transition-state theory on RPBE with r2SCAN+rVV10's prefactor predicts that a single Au adatom at a triangular-microfacet step edge (B step) on the (111) face of Ag (remark: the same calculation in r2SCAN+rVV10 missed its lab check on barriers; only a scale, as the barrier is under 3 kT) has a rate per path of hopping on the terrace (100 °C) of 1e+11 s⁻¹, a rate per path of hopping on the terrace (250 °C) of 2.1e+11 s⁻¹ and a rate per path of hopping on the terrace (400 °C) of 3e+11 s⁻¹.